Compound & Symmetry & Case & observed & Theory & Remark & Result \\
\hline
barium zinc pyrophosphate & P-1 & Hg atom occupying a Zn lattice site, on 1 of 4 sublattice sites & - & optPBE-vdW & doubtful: it includes the strain energy of another functional's geometry & substitutional energy 2.90 eV \\
In2SnSe & I-42d & - & - & PET-OMat-S+D3(BJ) (machine-learned potential) & - & lowest zone-centre optic mode frequency (negative when imaginary) 21.49 cm⁻¹ \\
Sc2Ru12P7 & P-6 & Se atom occupying a P lattice site (7-fold site), on 1 of 14 sublattice sites & - & r²SCAN & - & substitutional energy 1.80 eV \\
CdZn4S5 & Imm2 & - & - & PET-OMAD-S (machine-learned potential) & - & formation energy per atom -0.78 eV/atom \\
CePtSi & I41md & (100) surface, 10.2 Å film & - & GAM & - & vacuum work function 3.46 eV \\
La3GeS2(001) & Immm & slab thickness = 18.8 Å & - & rMS-RPBEl & - & density of electronic states g(E) within roughly 0.2 eV on either side of the Fermi level 0.355 states/eV per atom \\
LiRhS2(10-10) & P-3m1 & slab thickness = 9.3 Å & - & TASK & - & theoretical Eg (direct) 0.224 eV \\
Ti2Sn2SSe7 & P3m1 & neutral Se interstitial, 36-atom cell & - & HSE06+D3(BJ) & doubtful: the cells may differ in a second way, such as a distortion that only some of them made, so their differences needn't come from the stated change & theoretical energy separation between the highest filled and lowest empty states 0.000 eV \\
V & Im-3m & (111) surface, 12.0 Å film & V (bcc, Im-3m): mean surface energy 2.5 J/m² & r2SCAN+D3(BJ) & - & specific surface energy 3.60 J/m2 \\
Ba3Al2Ge2(100) & Immm & slab thickness = 8.6 Å & - & SevenNet-0 (machine-learned potential) & - & specific surface energy 0.50 J/m2 \\
PtNi2 & C2/m & - & - & EV93 & - & net magnetic moment μ 0.59 μB per atom \\
Pd5CuIn4 & P4/mmm & - & - & PBEsol & - & theoretical energy band gap 0.00 eV \\